First-principles data

WMoS2Te2, sheet, biaxial strain ε∥ = +1% by vdW-DF-cx → VBM depth below vacuum 5.19 eV
SnSSe, sheet by GGA-PBE (remark: doubtful) → VBM depth below vacuum 6.40 eV
Bi2Sb4Se3Te6, sheet, biaxial strain ε∥ = +1% by GGA-PBE → VBM depth below vacuum 5.19 eV
As4S3Se3, sheet by GGA-PBE (remark: doubtful) → VBM depth below vacuum 5.24 eV
WSe2, sheet by rSCAN → VBM depth below vacuum 5.38 eV
In8Te4Se3S, sheet, +0.75% biaxial strain in its plane by GGA-PBEsol (remark: doubtful) → VBM depth below vacuum 5.36 eV
HfZrS2Se2, sheet, -1% biaxial strain in its plane by GGA-PBE → VBM depth below vacuum 5.94 eV
GeSb2S2Te2, sheet, biaxial strain ε∥ = +0.8% by DFT-LDA (remark: doubtful) → VBM depth below vacuum 6.46 eV